[SevenNet-0 (machine-learned potential)] Mg3Hg4Se2Te5 (R3m): formation energy = -0.5 eV per atom
[PBEsol] tetragonal IrPdSi (P4/nmm): formation energy = -0.4 eV per atom
[MACE-MPA-0 (machine-learned potential)] WCo4Al (F-43m): formation energy = -0.1 eV per atom
[GAM] monoclinic VNi5 (C2/m): formation energy = -0.1 eV per atom
[r2SCAN] rhombohedral Hg7S5SeTe (R3m): formation energy = -0.2 eV per atom
[MACE-MPA-0+D3(BJ) (machine-learned potential)] rhombohedral CdHg3BeTe5 (R3m): formation energy = -0.1 eV per atom
[LDA] WSnS4 (Pmmn) (remark: doubtful: it relaxed to a cell whose proportions differ from the given one's by over 8%): formation energy = -0.6 eV per atom
[SG4] monoclinic Ca2ZnIn2 (C2/m): formation energy = -0.4 eV per atom